Calculated properties

Compound; System; Method; Remark; Result
Cu(111) (clean surface); "reaction TiBr4 → TiBr3* + Br* at a full inhibitor layer of butanethiol (bound by BuSH → C4H9S* + ½ H2; 6.1 per nm²), cell footprint 1.48 nm², gas pressure set to 10 Pa"; transition-state theory on optB88-vdW//r2SCAN+rVV10; "not checked against measurements; a product has no bond to the surface, and might desorb; an inhibitor lifts off the surface, over an unknown barrier; from a constrained structure, not a true saddle; includes a rearrangement of the surface; the inhibitors move aside, over an unknown barrier; the top may be a constrained point on the way into the layer; with estimated vibrations"; "log10 of the site-normalized net reaction rate in s⁻¹ at 250 °C, with competing channels neglected -19.0; log10 of the site-normalized net reaction rate in s⁻¹ at 400 °C, with competing channels neglected -15.0; log10 of the site-normalized net reaction rate in s⁻¹ at 550 °C, with competing channels neglected -12.4"
W(110) (clean surface); "reaction [C4H9S]* + ZrCl4 → Cl* + [C4H9S]ZrCl3* at a full inhibitor layer of butanethiol (bound by BuSH → C4H9S* + ½ H2; 6.1 per nm²), less one molecule per cell,, cell footprint 1.48 nm², gas pressure set to 10 Pa"; transition-state theory on optB88-vdW//r2SCAN+rVV10; "not checked against measurements; from a constrained structure, not a true saddle; the reference layer relaxed to a lower form; the top may be a constrained point on the way into the layer; with estimated vibrations"; "Ea(from adsorbed state, 250 °C) in the Arrhenius rate law 1.00 eV; log10 of the rate constant from the adsorbed state in s⁻¹ at 250 °C 2.5; log10(k_rev/s⁻¹) at 250 °C -2.5; log10 of the probability of reaction per gas-surface collision at 250 °C -8.9"
amorphous HfO2 with 6.7 OH per nm²; "ZrCl4 adsorbed on a full inhibitor layer of butanethiol (bound by BuSH + OH* → C4H9S* + H2O; 3.3 per nm²), less one molecule per cell,, 1.19 nm² cell, gas at 10 Pa"; transition-state theory on ωB97M-V//r2SCAN+rVV10; "not checked against measurements; one patch of a glass that a learned potential made; with estimated vibrations"; log10 θ_mol,eq (fractional, non-reactive) at 250 °C 0.0
bare TiN(100); "bis(cyclopentadienyl)nickel adsorbed on a full inhibitor layer of aniline (bound by aniline → C6H6N* + ½ H2; 4.5 per nm²), less one molecule per cell,, 1.78 nm² cell"; rev-vdW-DF2//r2SCAN+rVV10; not checked against measurements; molecular adsorption energy (negative if bound) -0.61 eV
amorphous SiO2 with 4.1 OH per nm²; "reaction [C4H9O3P]H* + Hf(MeCp)2Me(OMe) → [C4H9O3P]Hf(MeCp)2(OMe)* + CH4 (Hf(MeCp)2Me(OMe) = methoxo(methyl)bis(methylcyclopentadienyl)hafnium) at a full inhibitor layer of butylphosphonic acid (bound by BuPO3H2 + OH* → PC4H10O3* + H2O; 3.4 per nm²), 1.45 nm² cell, gas at 10 Pa"; transition-state theory on optB88-vdW//r2SCAN+rVV10; "not checked against measurements; a spectator ligand has slipped on or left its metal; from a constrained structure, not a true saddle; one patch of a glass that a learned potential made; the separated products may be too high; the slab has a lower form; the top may be a constrained point on the way into the layer; with estimated vibrations"; "log10 of the site-normalized net reaction rate in s⁻¹ at 150 °C, with competing channels neglected -6.5; log10 of the site-normalized net reaction rate in s⁻¹ at 250 °C, with competing channels neglected -5.8; log10 of the site-normalized net reaction rate in s⁻¹ at 350 °C, with competing channels neglected -5.3"
Ru(0001) (clean surface); "reaction Ru(EtCp)2 → C14H17Ru* + H* (by C-H scission; Ru(EtCp)2 = bis(ethylcyclopentadienyl)ruthenium) at a full inhibitor layer of FC6H4NH2 (bound by FC6H4NH2 → C6H5NF* + ½ H2; 2.5 per nm²), less one molecule per cell,, cell footprint 1.57 nm², gas pressure set to 10 Pa"; transition-state theory on optB88-vdW//r2SCAN+rVV10; "not checked against measurements; assumes that the H is carried off; with estimated vibrations"; "log10 of the site-normalized net reaction rate in s⁻¹ at 150 °C, with competing channels neglected 4.2; log10 of the site-normalized net reaction rate in s⁻¹ at 250 °C, with competing channels neglected 3.8; log10 of the site-normalized net reaction rate in s⁻¹ at 350 °C, with competing channels neglected 3.1"
W(110), with half a layer of O in threefold hollows (2×1) versus amorphous SiO2 with 4.1 OH per nm²; initial uptake of bis(cyclopentadienyl)ruthenium with no inhibitor, precursor at 10 Pa; transition-state theory on rev-vdW-DF2//r2SCAN+rVV10 (no better than guessing on published processes); "this method missed its lab check on sticking probabilities; first steps on ideal surfaces, not a film's selectivity; one patch of a glass that a learned potential made; the slab has a lower form; this approach missed its lab check on selectivity; uptake on O-covered W may be too high"; "log10 of the uptake rate on O-covered W over that on SiO2 at 250 °C 10.4; log10 of the uptake rate on O-covered W over that on SiO2 at 350 °C 8.0"
wurtzite CoO(0001) with 5.7 bridging OH per nm² (a model of cobalt's native oxide), carrying the product of MoO2Cl2 → MoO2Cl* + Cl*; reaction MoO2Cl* + H2 → MoHOCl(OH)*, A = 1.40 nm² per cell; r2SCAN+rVV10; "not checked against measurements; other bonds change too"; "activation barrier from the adsorbed state 1.53 eV; energy of the transition state with respect to the separated reactants 1.39 eV; energy change of reaction from isolated reactants to adsorbed products 0.16 eV"
clean (001) surface of C54-TiSi2; "reaction C5H7O2* + H2O → Hacac + OH* at a full inhibitor layer of acetylacetone (enol) (bound by Hacac → C5H7O2* + H*; 2.6 per nm²), cell footprint 1.57 nm², gas pressure set to 10 Pa"; transition-state theory on optB88-vdW//r2SCAN+rVV10; "r2SCAN+rVV10 missed its lab check on layers' densities and losses; a structure isn't fully relaxed; the slab has a lower form"; "log10(k_rev/s⁻¹) at 250 °C 10.3; Arrhenius activation energy for product desorption into the gas phase at 250 °C 1.65 eV; log10 of the rate coefficient for desorption of the gaseous product in s⁻¹ at 250 °C 2.2"
a-Si3N4 with 4.3 NH2/nm² and 4.3 NH/nm²; "reaction N-[C6H12BO2]* + Hf(NMe2)4 → N-Hf(NMe2)3* + [C6H12BO2]NMe2 (Hf(NMe2)4 = tetrakis(dimethylamido)hafnium) at a full inhibitor layer of pinacolborane (bound by HBpin + H* → BC6H12O2* + H2; 1.7 per nm²), less one molecule per cell,, A = 1.16 nm² per cell"; ωB97M-V//r2SCAN+rVV10; "not checked against measurements; crowded by its periodic images; its edge-sharing tetrahedra may be unusually reactive; one patch of a glass that a learned potential made; the slab has a lower form"; activation barrier from the adsorbed state 2.37 eV